DFT results

When trigonal Ta2WMo2C5 (P3m1, No. 156) ((0001)-plane biaxial strain: +2%) is calculated with PET-OMAD-S (machine-learned potential), the energy relative to the unstrained cell is 15.50 meV/atom and the mean in-plane stress, positive in tension is 11.37 GPa.

When monoclinic Si6Ge5C (Cm, No. 8) (sheared by +5.4% between the [001] and [010] axes) is calculated with GGA-PBEsol, the energy relative to the unstrained cell is 11.82 meV/atom and the shear stress is 3.654 GPa.

When SnSi2Ge3 (I-4m2) (+3.6% shear strain between [100] and [001]) is calculated with LDA (remark: doubtful: it includes the strain energy of another functional's geometry), the energy relative to the unstrained cell is 5.003 meV/atom.

We ran PET-OMat-S+D3(BJ) (machine-learned potential) on tetragonal LiLaSb2O7 (I-4m2, No. 119) (ε_biax = -4.5% in the (001) plane, all other strains zero) and found that its energy relative to the unstrained cell is 43.89 meV/atom and its mean in-plane stress, positive in tension is -12.61 GPa.

We ran PET-OMat-S (machine-learned potential) on a sheet of PbSnGeTe4 (-0.8% biaxial strain in its plane) and found that its energy relative to the unstrained cell is 0.595 meV/atom and its mean in-plane stress, positive in tension is -0.542 N/m.

We ran PET-OMAD-S (machine-learned potential) on face-centered cubic Cu ((110)-plane biaxial strain: +3%) and found that its energy relative to the unstrained cell is 15.72 meV/atom and its mean in-plane stress, positive in tension is 7.210 GPa.

When cadmoselite (CdSe) ((0001)-plane biaxial strain: +1.5%) is calculated with GGA-PBEsol, the energy relative to the unstrained cell is 3.037 meV/atom and the mean in-plane stress, positive in tension is 1.235 GPa.

When monoclinic In6PAs5 (Cm, No. 8) ((100)-plane biaxial strain: -4.5%) is calculated with MACE-MPA-0 (machine-learned potential), the energy relative to the unstrained cell is 22.82 meV/atom and the mean in-plane stress, positive in tension is -2.867 GPa.

When monoclinic Na2Sb2TeSe3 (Pm, No. 6) (ε_biax = -3% in the (001) plane, all other strains zero) is calculated with PBE+D3(BJ), the energy relative to the unstrained cell is 16.30 meV/atom and the mean in-plane stress, positive in tension is -3.531 GPa.

When rhombohedral CdMnSe2 (R-3m, No. 166) (+1.5% [0001] uniaxial strain, lateral dimensions fixed) is calculated with MACE-MPA-0 (machine-learned potential), the energy relative to the unstrained cell is 1.496 meV/atom and the uniaxial stress, positive in tension is 1.433 GPa.

We ran Stillinger-Weber (force field) on rhombohedral CdZn4S5 (R3m, No. 160) ((0001)-plane biaxial strain: +1.2%) and found that its energy relative to the unstrained cell is 2.439 meV/atom and its mean in-plane stress, positive in tension is 1.624 GPa.

We ran GGA-PBEsol on rhombohedral Ga4InN5 (R-3m, No. 166) ((0001)-plane biaxial strain: -1%) and found that its energy relative to the unstrained cell is 3.336 meV/atom and its mean in-plane stress, positive in tension is -5.441 GPa.

We ran PET-OMAD-S+D3(BJ) (machine-learned potential) on monoclinic In2O3 (C2/m, No. 12) ((100)-plane biaxial strain: +2%) and found that its energy relative to the unstrained cell is 7.734 meV/atom and its mean in-plane stress, positive in tension is 4.671 GPa.

When α-alane (AlH3) ((0001)-plane biaxial strain: -2.4%) is calculated with MACE-MPA-0 (machine-learned potential), the energy relative to the unstrained cell is 2.602 meV/atom and the mean in-plane stress, positive in tension is -2.074 GPa.

When Si3Ge5 (Pm) (-1% biaxial strain in the (010) plane) is calculated with PET-MAD-S 1.6 (machine-learned potential), the energy relative to the unstrained cell is 2.134 meV/atom and the mean in-plane stress, positive in tension is -1.596 GPa.

We ran Stillinger-Weber (force field) on trigonal CdZnS2 (P3m1, No. 156) (uniaxial strain ∥ [1-100]: -0.75%) and found that its energy relative to the unstrained cell is 0.433 meV/atom and its uniaxial stress, positive in tension is -0.831 GPa.

When SnSi5C6 (R3) (-2.25% uniaxial strain along [1-100]) is calculated with GFN1-xTB (tight binding), the energy relative to the unstrained cell is 6.045 meV/atom and the uniaxial stress, positive in tension is -7.503 GPa.

We ran GGA-PBE on monoclinic Sn2Ge2STe3 (Cm, No. 8) ((010)-plane biaxial strain: +1%) and found that its energy relative to the unstrained cell is 1.035 meV/atom and its mean in-plane stress, positive in tension is 0.626 GPa.

We ran PET-MAD-S 1.6+D3(BJ) (machine-learned potential) on a two-dimensional crystal of GeAsSe (strained +3% along both in-plane axes) and found that its energy relative to the unstrained cell is 12.55 meV/atom and its mean in-plane stress, positive in tension is 1.480 N/m.

We ran rigid-ion Morse (force field) on tetragonal ZrGeSi2O8 (I-4, No. 82) ((001)-plane biaxial strain: +1.5%) and found that its energy relative to the unstrained cell is 8.003 meV/atom and its mean in-plane stress, positive in tension is 8.579 GPa.

We ran rVV10 on Mo2SeTe3 (P3m1) (-1% uniaxial strain along [0001]) and found that its energy relative to the unstrained cell is 0.405 meV/atom and its uniaxial stress, positive in tension is -0.530 GPa.

When monoclinic Al2TaNbO8 (Cm, No. 8) ((001)-plane biaxial strain: +2.4%) is calculated with PET-MAD-S 1.6 (machine-learned potential), the energy relative to the unstrained cell is 15.51 meV/atom and the mean in-plane stress, positive in tension is 8.472 GPa.

We ran GGA-PBEsol on rhombohedral MgZnO2 (R-3m, No. 166) (uniaxial strain ∥ [0001]: +2%) and found that its energy relative to the unstrained cell is 3.138 meV/atom and its uniaxial stress, positive in tension is 5.523 GPa.

We ran GGA-PBEsol on trigonal In2GaN3 (P3m1, No. 156) ((0001)-plane biaxial strain: -1.5%) and found that its energy relative to the unstrained cell is 5.800 meV/atom and its mean in-plane stress, positive in tension is -4.313 GPa.

We ran CHGNet 0.3.0 (machine-learned potential) on monoclinic LaCuSTe (P2_1/c, No. 14) ((010)-plane biaxial strain: +0.75%) and found that its energy relative to the unstrained cell is 0.449 meV/atom and its mean in-plane stress, positive in tension is 0.393 GPa.

We ran SevenNet-l3i5 (machine-learned potential) on TaWSi4 (C2/m) (-3% uniaxial strain along [100]) and found that its energy relative to the unstrained cell is 12.55 meV/atom and its uniaxial stress, positive in tension is -9.640 GPa.

When zincblende BP (F-43m, No. 216) (ε_biax = +2.4% in the (001) plane, all other strains zero) is calculated with PW91, the energy relative to the unstrained cell is 15.61 meV/atom and the mean in-plane stress, positive in tension is 9.024 GPa.

We ran SevenNet-l3i5+D3(BJ) (machine-learned potential) on rhombohedral BaSr2P2O8 (R-3m, No. 166) ((0001)-plane biaxial strain: +1.5%) and found that its energy relative to the unstrained cell is 2.936 meV/atom and its mean in-plane stress, positive in tension is 2.274 GPa.

When tetragonal MgZn3O4 (I-42m, No. 121) ((100)-plane biaxial strain: +3%) is calculated with r²SCAN, the energy relative to the unstrained cell is 6.072 meV/atom and the mean in-plane stress, positive in tension is 2.631 GPa.

When trigonal Ag2CuAl (P3m1, No. 156) (+1.6% [11-20] uniaxial strain, lateral dimensions fixed) is calculated with EAM (force field), the energy relative to the unstrained cell is 1.966 meV/atom and the uniaxial stress, positive in tension is 2.397 GPa.

When rhombohedral Si5P6O25 (R-3, No. 148) ((0001)-plane biaxial strain: +3.6%) is calculated with GGA-PBE, the energy relative to the unstrained cell is 12.54 meV/atom and the mean in-plane stress, positive in tension is 4.722 GPa.

We ran PET-OMAD-S (machine-learned potential) on rhombohedral Hf5CN4 (R-3m, No. 166) ((0001)-plane biaxial strain: -2.4%) and found that its energy relative to the unstrained cell is 19.62 meV/atom and its mean in-plane stress, positive in tension is -11.32 GPa.